Computed values

Compound; Symmetry; Method; Vibrational free energy at 50 K [meV atom⁻¹]; Vibrational free energy at 100 K [meV atom⁻¹]; Vibrational free energy at 200 K [meV atom⁻¹]; Vibrational free energy at 298 K [meV atom⁻¹]; Vibrational free energy at 600 K [meV atom⁻¹]; Vibrational free energy at 1000 K [meV atom⁻¹]
monoclinic CrTeS₄; No. 10; r2SCAN+rVV10; 40; 38; 24; 1; -113; -323
orthorhombic LaInTe₂; No. 38; r2SCAN+rVV10; 16; 9; -22; -64; -239; -531